First-principles data

GGA-PBEsol run on Li3Sb (Fm-3m), -2.4% biaxial strain in the (111) plane finished: reciprocal of the direction-averaged inverse hole effective mass = 0.286 m_e, E_strained − E_unstrained = 7.105 meV/atom, avg. in-plane stress (+ = tension) = -2.751 GPa
GGA-PBEsol run on Ni3Ga4 (C2/m) finished: lattice parameter a = 11.41 Å, lattice constant b = 3.768 Å, cell parameter along the c axis = 4.772 Å, calculated density = 7.685 g/cm³, mean NN distance = 2.399 Å, lattice parameter β (conventional cell) = 106.6 °
PBE+D3(BJ) run on MoCrO5S (Pm), -1.5% biaxial strain in the (001) plane, other dimensions held finished: mean NN distance = 1.722 Å, shortest S–neighbor distance in the first coordination shell = 1.997 Å, largest S–ligand distance in the first coordination shell = 1.997 Å
PET-OMat-S (machine-learned potential) run on MgMnS2 (P-4m2) finished: VRH shear modulus G = 18.69 GPa, E_Hill = 50.62 GPa, ω_max(Γ) of the simulation cell = 329.9 cm⁻¹, isotropic Poisson ratio (VRH) = 0.354, longitudinal sound velocity v_l (polycrystalline) = 5.592 km/s, v_t (polycrystal) = 2.659 km/s
GGA-PBE run on Hf2ZrGeO8 (I-42m) finished: calculated min. direct gap = 4.487 eV
GGA-PBEsol run on MnNiB2P2 (Pm), (010) in-plane biaxial strain of +2.4%, no out-of-plane cell relaxation finished: density of electronic states g(E) within roughly 0.2 eV on either side of the Fermi level = 0.371 states/eV per atom, spin polarisation of the electronic states near the Fermi level = -10.96 %, maximum local spin moment = 1.681 μ_B, E_strained − E_unstrained = 15.96 meV/atom, avg. in-plane stress (+ = tension) = 9.578 GPa
GGA-PBEsol run on Ge3Si2C (P3m1), -1% biaxial strain in the (11-20) plane finished: cell volume per atom = 18.0 Å³/atom
PET-OMat-S (machine-learned potential) run on ordered Ga0.5Al0.5N (P4/mmm), lattice fixed to that of ScAlN2 (remark: without LO-TO splitting) finished: highest phonon wavenumber at q = 0 (without LO–TO splitting) = 533 cm⁻¹
GGA-PBE run on cubic SrTiO3, biaxial ε_∥ = +1%, (110) plane finished: calculated density = 4.909 g/cm³, mean NN distance = 2.137 Å, shortest Sr–neighbor distance in the first coordination shell = 2.770 Å, largest Sr–ligand distance in the first coordination shell = 2.815 Å, (110) out-of-plane strain = -0.606 %; vs observed: unstrained SrTiO3 (Pm-3m): density = 5.13 g/cm³ (specific gravity)
HSE06 hybrid DFT run on La2TiBiO6 (R3) finished: maximum local spin moment = 0.117 μ_B
GGA-PBEsol run on kalsilite (KAlSiO4) (P63), -2% biaxial strain in the (11-20) plane finished: CBM effective mass = 0.49 m_e
GGA-PBE run on Pd8GeSi7 (Pm) finished: formation energy per atom = -0.52 eV/atom
GFN1-xTB (tight binding) run on GaN, biaxial ε_∥ = +1.2%, (0001) plane finished: minimum optical phonon frequency ω_min at the Γ point (imaginary modes negative) = 96.41 cm⁻¹
DFT-LDA run on hcp Co (P6_3/mmc), biaxial ε_∥ = +1.2%, (0001) plane (remark: doubtful) finished: mean Fermi velocity ⟨v_F⟩ = 3.269 10⁵ m/s
GGA-PBEsol run on Ni finished: bulk elastic modulus = 228 GPa; vs observed: bulk modulus = 188 GPa (fcc, 0 K)
PBE+U run on Ba2Pr2Co4O11 (I4/mmm) finished: formation energy per atom = -2.34 eV/atom
GW (G0W0 from PBE) run on LaH2F (P6/mmm) (remark: doubtful: the step to a band edge, which was taken from another method's bands, may not hold here) finished: calculated bandgap = 3.66 eV
DFT-LDA run on ordered Si1.5Ge0.5C (P3m1) (remark: doubtful: the average over energy may be far from the value at the Fermi level itself, and can even change the other way) finished: density of electronic states g(E) within roughly 0.4 eV on either side of the Fermi level = 0.225 states/eV per atom
GGA-PBE run on ordered Ga0.5Al0.5P (P3m1), uniaxial ε_[11-20] = +1.5%, ε_⊥ = 0 finished: mean NN distance = 2.389 Å, shortest Al–neighbor distance in the first coordination shell = 2.386 Å, largest Al–ligand distance in the first coordination shell = 2.397 Å
PET-OMat-S (machine-learned potential) run on AlB2-type NbB2, uniaxial [1-100] strain of +1% finished: cell volume per atom = 9.4 Å³/atom
r2SCAN meta-GGA run on perovskite RbMnF3 finished: VRH shear modulus G = 34.93 GPa, E_Hill = 90.26 GPa, maximum local spin moment = 4.576 μ_B, isotropic Poisson ratio (VRH) = 0.292, longitudinal sound velocity v_l (polycrystalline) = 5.232 km/s, v_t (polycrystal) = 2.835 km/s; vs observed: shear modulus = 34 GPa (cubic perovskite), Poisson's ratio = 0.284 (perovskite, 300 K, Hill average of measured single-crystal constants, ultrasonic pulse), longitudinal speed of sound = 5.115 km/s (cubic perovskite, 300 K, isotropic Hill average of measured single-crystal elastic constants, ultrasonic pulse), transverse speed of sound = 2.811 km/s (perovskite, 300 K, Hill average of measured single-crystal constants, ultrasonic pulse)
DFT-LDA run on PtAu (R-3m) finished: lattice parameter a = 2.788 Å, cell parameter along the c axis = 13.90 Å, calculated density = 20.87 g/cm³, mean NN distance = 2.788 Å, minimum nearest-neighbour distance for Au = 2.788 Å
r2SCAN meta-GGA run on cubic perovskite KGeI3 finished: reciprocal of the direction-averaged inverse hole effective mass = 0.046 m_e
GGA-PBEsol run on ordered In0.5Ga0.25Al0.25N (Cm) finished: CBM effective mass = 0.09 m_e
rigid-ion Morse (force field) run on ordered BaZr0.5Ti0.5O3 (P4/mmm), (110) in-plane biaxial strain of +2%, no out-of-plane cell relaxation finished: E_strained − E_unstrained = 12.56 meV/atom, avg. in-plane stress (+ = tension) = 6.886 GPa
GGA-PBEsol run on NaH (Fm-3m), biaxial ε_∥ = -2.25%, (001) plane finished: E_strained − E_unstrained = 2.633 meV/atom, avg. in-plane stress (+ = tension) = -1.381 GPa
r2SCAN meta-GGA run on Ga2Al3P2As3 (Cm) finished: reciprocal of the direction-averaged inverse hole effective mass = 0.254 m_e
GGA-PBE run on MnGeO4 (Cmmm), +1% biaxial strain in the (001) plane finished: net spin moment = 0.00 μ_B/atom
GGA-PBE run on TaNb2CN2 (C2) (remark: doubtful: it includes the strain energy of another functional's geometry) finished: formation energy per atom = -0.90 eV/atom
GGA-PBE run on ordered Mg0.75Zn0.25O (Cmmm) finished: E − E(P21/m) = -0.89 meV/atom
GGA-PBE run on brookite TiO2, biaxial ε_∥ = -3%, (001) plane finished: calculated bandgap = 2.32 eV; vs observed: unstrained TiO2 (brookite, Pbca): band gap = 3.0 eV
WC run on TiFeCoPt (P4mm) finished: net spin moment = 0.84 μ_B/atom